* the aqueous cleavage of the Si-O bond of SiF2-O in the ring SiF2O(SiH2O)4 (a cluster model of SiO2) by HF with H3O⁺, 3 further explicit waters, etchant at 1 mol/L, its parts already together, associative path: ωB97M-V/SMD//B3LYP-D4 (remark: this method missed its lab check; in ωB97M-V/SMD it lies below a neighboring minimum, so is no barrier from that side) Gibbs free energy of the second transition state (H transfer) relative to the separated reactants at 25 °C 39.1 kJ/mol, free energy of the third transition state (Si-O bond breaking) with respect to the isolated reactants at 25 °C 44.7 kJ/mol
* neutral Ga–As bond hydrolysis in Ga(OH)₂(H₂O)–AsH₂ (GaAs cluster model) in water, hydrolysis in pure water, 2 additional explicit water molecules: ωB97M-V/C-PCM//B3LYP-D4 (remark: this method missed its lab check; in ωB97M-V/SMD it lies below a neighboring minimum, so is no barrier from that side; includes the metal's uptake of water; the metal may hold too few waters) ΔG of TS2 vs. separated reactants (Ga–As cleavage, 25 °C) 30.1 kJ/mol